DFT results

Crystal; Space group; Case; Theory; Remark; Result
monoclinic HfO₂; -; As-for-O substitution, charge +2, spin 1/2, on the O site with 3 Hf at a mean 2.08 Å, about C1 symmetry, nucleus: O with 3 Hf at 2.09 to 2.21 Å and 1 As at 2.25 Å, 2.25 Å from the atom with the most spin; DD-PBE0 on HSE06 geometries; this charge is never the stable one; "¹⁷O isotropic hyperfine coupling constant -20.8 MHz; ¹⁷O dipolar hyperfine coupling T (A∥ = a_iso + 2T) -9.19 MHz; CQ(¹⁷O) 2.29 MHz; N↑ − N↓ in the atom's Voronoi cell 0.058 electrons"
low quartz (O₂Si); -; complex formed by an As-for-Si substitution and F in an interstitial position, charge +1, spin 1/2, about C1 symmetry, nucleus: O with 2 Si at 1.60 to 1.62 Å, 4.06 Å from the atom with the most spin; PBEsol on HSE06 geometries; -; "¹⁷O isotropic hyperfine coupling constant -3.01 MHz; ¹⁷O dipolar hyperfine coupling T (A∥ = a_iso + 2T) -6.28 MHz; CQ(¹⁷O) -4.83 MHz; N↑ − N↓ in the atom's Voronoi cell 0.037 electrons"
alpha-Al2O3; R-3c; Si on Al's site next to a vacancy of O, charge -2, spin 1/2, about C1 symmetry, nucleus: O with 3 Al at 1.76 to 1.83 Å, 2.74 Å from the atom with the most spin; DD-PBE0 on HSE06 geometries; -; "¹⁷O isotropic hyperfine coupling constant -58.5 MHz; ¹⁷O dipolar hyperfine coupling T (A∥ = a_iso + 2T) -7.39 MHz; CQ(¹⁷O) 3.10 MHz; N↑ − N↓ in the atom's Voronoi cell 0.065 electrons"
MgO; Fm-3m; vacancy of Mg, charge +2, spin 2, about D4h symmetry, nucleus: O with 6 Mg at 2.06 to 2.14 Å, 2.95 Å from the atom with the most spin, mean of 8 alike; DD-PBE0 on HSE06 geometries; HSE06, which gave the structure, may spread the hole too far; "¹⁷O isotropic hyperfine coupling constant -0.48 MHz; ¹⁷O dipolar hyperfine coupling T (A∥ = a_iso + 2T) -1.07 MHz; CQ(¹⁷O) -0.63 MHz; N↑ − N↓ in the atom's Voronoi cell 0.022 electrons"
baddeleyite (O₂Zr); -; La-for-Zr substitution, charge +2, spin 3/2, about C1 symmetry, nucleus: O with 3 Zr at 2.09 to 2.27 Å and 1 O at 2.31 Å, 5.33 Å from the atom with the most spin; PBEsol on HSE06 geometries; a lower, rearranged state exists; "¹⁷O isotropic hyperfine coupling constant -10.5 MHz; ¹⁷O dipolar hyperfine coupling T (A∥ = a_iso + 2T) -18.9 MHz; CQ(¹⁷O) -5.79 MHz; N↑ − N↓ in the atom's Voronoi cell 0.377 electrons"
rutile TiO2; P42/mnm; Al on Ti's site next to a vacancy of O, charge +2, spin 1/2, about C1 symmetry, nucleus: O with 2 Ti at 1.89 to 2.07 Å and 1 Al at 1.90 Å, 2.57 Å from the atom with the most spin; DD-PBE0 on HSE06 geometries; -; "¹⁷O isotropic hyperfine coupling constant -7.25 MHz; ¹⁷O dipolar hyperfine coupling T (A∥ = a_iso + 2T) -8.35 MHz; CQ(¹⁷O) -2.04 MHz; N↑ − N↓ in the atom's Voronoi cell 0.048 electrons"
wurtzite OZn; No. 186; Se-for-O substitution, charge +1, spin 1/2, about C1 symmetry, nucleus: O with 4 Zn at 1.95 to 1.99 Å, 3.27 Å from the atom with the most spin; PBEsol on HSE06 geometries; -; "¹⁷O isotropic hyperfine coupling constant -6.81 MHz; ¹⁷O dipolar hyperfine coupling T (A∥ = a_iso + 2T) -8.73 MHz; CQ(¹⁷O) 0.58 MHz; N↑ − N↓ in the atom's Voronoi cell 0.055 electrons"
monoclinic Ga₂O₃; -; C-for-O substitution, charge +1, spin 1/2, on the O site with 3 Ga at a mean 1.87 Å, about Cs symmetry, nucleus: O with 1 C at 1.45 Å and 2 Ga at 1.99 to 2.00 Å, 1.45 Å from the atom with the most spin; r2SCAN on HSE06 geometries; "this charge is never the stable one; in a test radical the isotropic part was over 25% off the all-electron value"; "¹⁷O isotropic hyperfine coupling constant -15.4 MHz; ¹⁷O dipolar hyperfine coupling T (A∥ = a_iso + 2T) -10.9 MHz"
sinoite (N₂OSi₂); -; Ti-for-Si substitution, charge -2, spin 1, about C1 symmetry, nucleus: O with 1 Si at 1.57 Å and 1 Ti at 1.91 Å, 1.91 Å from the atom with the most spin; r2SCAN on HSE06 geometries; "this charge is never the stable one; the ground state is unsure; in a test radical the isotropic part was over 25% off the all-electron value"; "¹⁷O isotropic hyperfine coupling constant 3.94 MHz; ¹⁷O dipolar hyperfine coupling T (A∥ = a_iso + 2T) 0.50 MHz"